Computed values

Sr<sub>2</sub>AgIn<sub>2</sub> (Amm2); r2SCAN meta-GGA; mean Bader charge (Sr) 1.31 e; mean Bader charge (Ag) -0.82 e; mean Bader charge (In) -0.90 e
LiNbO3-type MgTiO<sub>3</sub> (R3c); r2SCAN meta-GGA; mean Bader charge (Mg) 1.76 e; mean Bader charge (Ti) 2.32 e; mean Bader charge (O) -1.36 e
SrCrAsO<sub>6</sub> (P312); r2SCAN+U; mean Bader charge (Sr) 1.72 e; mean Bader charge (Cr) 2.20 e; mean Bader charge (As) 2.88 e; mean Bader charge (O) -1.13 e
Ba<sub>2</sub>InIrO<sub>6</sub> (C2/m); r2SCAN meta-GGA; mean Bader charge (Ba) 1.61 e; mean Bader charge (In) 1.96 e; mean Bader charge (Ir) 2.01 e; mean Bader charge (O) -1.20 e
IrAg<sub>2</sub>Zn<sub>5</sub> (I4/mmm); r2SCAN meta-GGA; mean Bader charge (Ir) -1.09 e; mean Bader charge (Ag) -0.23 e; mean Bader charge (Zn) 0.31 e
C16H19NO3S (P1); r2SCAN+rVV10; mean Bader charge (C) 0.23 e; mean Bader charge (H) 0.05 e; mean Bader charge (O) -1.19 e; mean Bader charge (N) -1.30 e; mean Bader charge (S) 0.19 e
TiTaRh2 (P4/mmm); r2SCAN meta-GGA; mean Bader charge (Ti) 1.48 e; mean Bader charge (Ta) 1.05 e; mean Bader charge (Rh) -1.26 e
Sr<sub>12</sub>Fe<sub>8</sub>O<sub>27</sub> (P-1); r2SCAN+U; mean Bader charge (Sr) 1.61 e; mean Bader charge (Fe) 1.91 e; mean Bader charge (O) -1.28 e
LaRh<sub>6</sub>Si<sub>4</sub> (P-6m2); r2SCAN meta-GGA; mean Bader charge (La) 1.57 e; mean Bader charge (Rh) -0.67 e; mean Bader charge (Si) 0.61 e
ScPtSi (P-62m); r2SCAN meta-GGA; mean Bader charge (Sc) 1.60 e; mean Bader charge (Pt) -1.50 e; mean Bader charge (Si) -0.10 e
C<sub>14</sub>H<sub>8</sub>Cl<sub>4</sub>N<sub>2</sub>OS (P-1); r2SCAN+rVV10; mean Bader charge (C) 0.21 e; mean Bader charge (H) 0.08 e; mean Bader charge (O) -1.16 e; mean Bader charge (N) -1.35 e; mean Bader charge (S) 1.28 e; mean Bader charge (Cl) -0.24 e
FeCrF<sub>5</sub> (P-1); r2SCAN+U; mean Bader charge (Fe) 1.63 e; mean Bader charge (Cr) 2.09 e; mean Bader charge (F) -0.75 e
Ti<sub>2</sub>RhPd (P4/mmm); r2SCAN meta-GGA; mean Bader charge (Ti) 1.34 e; mean Bader charge (Rh) -1.37 e; mean Bader charge (Pd) -1.32 e
Zr<sub>6</sub>VRu<sub>5</sub> (Immm); r2SCAN meta-GGA; mean Bader charge (Zr) 1.45 e; mean Bader charge (V) 0.05 e; mean Bader charge (Ru) -1.75 e
orthorhombic Li<sub>3</sub>CrF<sub>6</sub>; r2SCAN+U; mean Bader charge (Li) 0.92 e; mean Bader charge (Cr) 2.06 e; mean Bader charge (F) -0.80 e
C<sub>5</sub>H<sub>5</sub>AgO<sub>4</sub> (P2<sub>1</sub>); r2SCAN+rVV10; mean Bader charge (Ag) 0.68 e; mean Bader charge (H) 0.07 e; mean Bader charge (C) 0.76 e; mean Bader charge (O) -1.21 e